First-principles data

Q: What does r²SCAN give for orthorhombic Ni5Sb in Cmmm, orthorhombic?
A: The absorption of a small sphere in water (400 to 700 nm) is 20 μm²/μm³ and the absorption of a small sphere in water (700 to 1350 nm) is 4.3 μm²/μm³.